## TiNi<sub>2</sub>Ga (#123)
PET-OMat-S (machine-learned potential) results
remark: without LO-TO splitting
ω<sub>max</sub>(Γ): 282 cm⁻¹

## LaAuZn<sub>2</sub>Si (#44), +1.2% uniaxial strain along [100]
r2SCAN meta-GGA results
volume per atom: 19 Å^3/atom